First-principles data

At the DFT (r2SCAN) level, Au2Bi on GaAs(110) shows an interface energy per unit area of 0.64 J/m^2.
According to r²SCAN+rVV10, hexagonal Zr(0001)/tetragonal Ta3B2(110) has an interfacial work of separation of 5.08 J/m^2, a shortest film–substrate distance of 2.35 Å and a ΔΦ (Zr relative to Ta3B2) of -0.66 eV.
According to r²SCAN+rVV10, Re(0001) on HfO2(111) (baddeleyite structure) (remark: this method failed a lab check: a work of adhesion's change between two substrates) has an interfacial work of separation of 1.64 J/m^2, a work of adhesion (capped at twice the metal surface energy) of 1.64 J/m^2 and a θc of 119 degrees.
According to dielectric-dependent PBE0, amorphous Ba0.5Ta0.5O1.27N0.32 on 4H-SiC (remark: a learned potential made the glass) has a calculated insulator band gap of 5.071 eV.
According to r²SCAN+rVV10, AuCu3-type TmIn3(110)/perovskite YScO3(100) (remark: this method failed a lab check: work of separation) has an interfacial work of separation of 1.43 J/m^2.
According to DFT (r2SCAN), ZrW2 in contact with c-BN(001) has an interface energy per unit area of 3.28 J/m^2.
At the DFT (r2SCAN) level, hydrogen on an interstitial interface site of a TiSi(101) film on Si(001) (areal density 1.69 × 10¹⁴ cm⁻²) (remark: an idealized interface; this method failed its lab check) shows a ΔE (main interface site → interstitial site in Si interior) of 1.48 eV, an energy at an interstitial site in the interface with respect to the main interfacial site of 0.00 eV and an energy change on moving from the main interface site to an interstitial site in the interior of TiSi of -0.01 eV.
At the r²SCAN with HSE06 band edges level, PtGe on β-Ga2O3(100) (remark: this method failed its lab check) shows an n-type Schottky barrier of 0.80 eV and a p-type Schottky barrier of 3.38 eV.
At the r²SCAN+rVV10 level, cubic TiW(100) [bcc (100)]/tetragonal PbTiO3(100) (remark: this method failed a lab check: work of separation) shows an interfacial work of separation of 2.87 J/m^2.
According to r²SCAN+rVV10, monoclinic GeS2(001)/tetragonal GeO2(110) has an interfacial work of separation of 0.26 J/m^2, a shortest film–substrate distance of 2.88 Å and a dipole potential step across the interface of -0.20 eV.
According to r²SCAN+rVV10 with HSE06 band edges, a hexagonal TaB2(0001)/orthorhombic LaGaO3(110) Schottky contact (remark: this method failed a lab check: a barrier's change between two metals on one substrate) has an n-type Schottky barrier of 1.93 eV and a p-type Schottky barrier of 3.58 eV.
According to HSE06 with spin–orbit coupling, the Zn0.375Mg0.625S0.9375Te0.0625/Zn0.4375Hg0.5625S heterojunction, (001) orientation, at the in-plane lattice constant of ZnSe has a barrier height for electrons going from Zn0.375Mg0.625S0.9375Te0.0625 to Zn0.4375Hg0.5625S of -1.554 eV, a barrier height for holes going from Zn0.375Mg0.625S0.9375Te0.0625 to Zn0.4375Hg0.5625S of -0.329 eV, a calculated Eg(Zn0.375Mg0.625S0.9375Te0.0625) of 3.283 eV and a calculated Eg(Hg0.5625Zn0.4375S) of 1.400 eV.